First-principles data

r²SCAN run on Pt5InGe (P4/mmm) finished: plasma energy in r2SCAN = 4.66 eV, resistivity at 300 K of a square wire 8 nm wide in r2SCAN = 32.0 μΩ cm, phonon-limited resistivity at 77 K by Ziman's formula in r2SCAN = 3.24 μΩ cm, rise of the phonon-limited resistivity with temperature at 300 K in r2SCAN = 0.35 % per K, Drude lifetime of the electrons at 300 K = 14.3 fs, ratio of the highest to the lowest resistivity by direction in r2SCAN = 1.08
r²SCAN run on tetragonal MoNbH₄ (P4/mmm) finished: plasma energy in r2SCAN = 5.48 eV, resistivity at 300 K of a square wire 8 nm wide in r2SCAN = 27.9 μΩ cm, phonon-limited resistivity at 77 K by Ziman's formula in r2SCAN = 2.89 μΩ cm, rise of the phonon-limited resistivity with temperature at 300 K in r2SCAN = 0.38 % per K, Drude lifetime of the electrons at 300 K in r2SCAN = 8.4 fs, ratio of the highest to the lowest resistivity by direction = 1.31
r²SCAN run on SrNiIn4 (Cmcm) finished: plasma energy in r2SCAN = 4.95 eV, resistivity at 300 K of a square wire 8 nm wide in r2SCAN = 23.5 μΩ cm, phonon-limited resistivity at 77 K by Ziman's formula = 3.50 μΩ cm, rise of the phonon-limited resistivity with temperature at 300 K in r2SCAN = 0.344 % per K, Drude lifetime of the electrons at 300 K in r2SCAN = 11.9 fs, ratio of the highest to the lowest resistivity by direction in r2SCAN = 2.44
r²SCAN run on rhombohedral Y₂PPo (R3̄m) finished: plasma energy in r2SCAN = 3.57 eV, resistivity at 300 K of a square wire 8 nm wide in r2SCAN = 42.3 μΩ cm, phonon-limited resistivity at 77 K by Ziman's formula in r2SCAN = 5.33 μΩ cm, rise of the phonon-limited resistivity with temperature at 300 K in r2SCAN = 0.36 % per K, Drude lifetime of the electrons at 300 K = 11.5 fs, ratio of the highest to the lowest resistivity by direction in r2SCAN = 3.91
r²SCAN run on tetragonal Ru₂BaSb₂ (I4/mmm) finished: plasma energy in r2SCAN = 3.07 eV, resistivity at 300 K of a square wire 8 nm wide in r2SCAN = 42.0 μΩ cm, phonon-limited resistivity at 77 K by Ziman's formula = 6.89 μΩ cm, rise of the phonon-limited resistivity with temperature at 300 K in r2SCAN = 0.347 % per K, Drude lifetime of the electrons at 300 K in r2SCAN = 15.5 fs, ratio of the highest to the lowest resistivity by direction in r2SCAN = 1.79
r²SCAN run on cubic SnPd₂Li (Fm3̄m) finished: plasma energy in r2SCAN = 7.62 eV, resistivity at 300 K of a square wire 8 nm wide in r2SCAN = 21.5 μΩ cm, phonon-limited resistivity at 77 K by Ziman's formula in r2SCAN = 1.94 μΩ cm, rise of the phonon-limited resistivity with temperature at 300 K in r2SCAN = 0.35 % per K, Drude lifetime of the electrons at 300 K in r2SCAN = 9.1 fs, ratio of the highest to the lowest resistivity by direction in r2SCAN = 1
r²SCAN run on antiperovskite InSc₃N finished: plasma energy in r2SCAN = 2.97 eV, resistivity at 300 K of a square wire 8 nm wide in r2SCAN = 49.2 μΩ cm, phonon-limited resistivity at 77 K by Ziman's formula in r2SCAN = 1.61 μΩ cm, rise of the phonon-limited resistivity with temperature at 300 K in r2SCAN = 0.42 % per K, Drude lifetime of the electrons at 300 K in r2SCAN = 25.8 fs, ratio of the highest to the lowest resistivity by direction in r2SCAN = 1
r²SCAN run on rock-salt LuS (Fm-3m) finished: plasma energy in r2SCAN = 7.39 eV, resistivity at 300 K of a square wire 8 nm wide in r2SCAN = 34.3 μΩ cm, phonon-limited resistivity at 77 K by Ziman's formula in r2SCAN = 5.65 μΩ cm, rise of the phonon-limited resistivity with temperature at 300 K in r2SCAN = 0.35 % per K, Drude lifetime of the electrons at 300 K in r2SCAN = 3.4 fs, ratio of the highest to the lowest resistivity by direction in r2SCAN = 1
r²SCAN run on hexagonal Ti₂CP (P6₃/mmc) finished: plasma energy in r2SCAN = 4.24 eV, resistivity at 300 K of a square wire 8 nm wide in r2SCAN = 37.4 μΩ cm, phonon-limited resistivity at 77 K by Ziman's formula in r2SCAN = 1.72 μΩ cm, rise of the phonon-limited resistivity with temperature at 300 K in r2SCAN = 0.457 % per K, Drude lifetime of the electrons at 300 K in r2SCAN = 8.9 fs, ratio of the highest to the lowest resistivity by direction in r2SCAN = 1.63
r²SCAN run on ThCr2Si2-type Ru₂BaAs₂ finished: plasma energy in r2SCAN = 2.98 eV, resistivity at 300 K of a square wire 8 nm wide in r2SCAN = 51.2 μΩ cm, phonon-limited resistivity at 77 K by Ziman's formula in r2SCAN = 4.89 μΩ cm, rise of the phonon-limited resistivity with temperature at 300 K in r2SCAN = 0.36 % per K, Drude lifetime of the electrons at 300 K in r2SCAN = 19.3 fs, ratio of the highest to the lowest resistivity by direction = 1.62
r²SCAN run on θ-Ga₂Cu finished: plasma energy in r2SCAN = 7.91 eV, resistivity at 300 K of a square wire 8 nm wide in r2SCAN = 14.1 μΩ cm, phonon-limited resistivity at 77 K by Ziman's formula in r2SCAN = 1.30 μΩ cm, rise of the phonon-limited resistivity with temperature at 300 K in r2SCAN = 0.35 % per K, Drude lifetime of the electrons at 300 K in r2SCAN = 10.7 fs, ratio of the highest to the lowest resistivity by direction = 1.45
r²SCAN run on MgRh4Al3 (I4/mmm) finished: plasma energy in r2SCAN = 4.98 eV, resistivity at 300 K of a square wire 8 nm wide in r2SCAN = 25.8 μΩ cm, phonon-limited resistivity at 77 K by Ziman's formula in r2SCAN = 0.30 μΩ cm, rise of the phonon-limited resistivity with temperature at 300 K in r2SCAN = 0.397 % per K, Drude lifetime of the electrons at 300 K in r2SCAN = 70.7 fs, ratio of the highest to the lowest resistivity by direction in r2SCAN = 1.05